Computed values

crystal, space group, theory, electronic density of states near the Fermi level (within about 0.2 eV) [states/eV per atom], G_VRH [GPa], Young's modulus (Voigt–Reuss–Hill average) [GPa], elastic stiffness constant C11 [GPa], elastic stiffness constant C12 [GPa], elastic stiffness constant C13 [GPa]
Ba2In, I4/mcm, DFT-PBEsol, 1.059, 8.72, 22.52, 27.69, 16.53, 9.90